Computed values

With PBEsol ΔSCF on r²SCAN geometries, we obtain for a N dopant on an O site paired with a Ti dopant on a Hf site in HZO in Pc, No. 7 (polar orthorhombic phase, Hf and Zr in alternate (001) planes, charge +1, on the O site with 2 Hf at 2.04 to 2.14 Å and 1 Zr at 2.17 Å, atom: O with 1 N at 1.51 Å, 1 Ti at 1.92 Å and 1 Zr at 2.24 Å, 1.5 Å from the defect) (remark: such values missed their lab check) an O 1s binding energy shift with respect to the corresponding site in the pristine bulk of 1.95 eV and an O 1s core-level binding energy shift relative to the average over O sites in the perfect crystal of 1.72 eV. Calculations on an O atom (bonded to O, and to P of the surface) of intact adsorbed O2 on bare InP (110) substrate (θ = 0.68 nm⁻²) with PBEsol ΔSCF on r²SCAN+rVV10 geometries (remark: not checked against measurements; a bond of the surface opens; less sure, as electrons probably drifted into a level that the hole pulls down) yield an E_B(O 1s) − E_B(O 1s of O bonded to 2 H in gas-phase H2O) of -2.90 eV.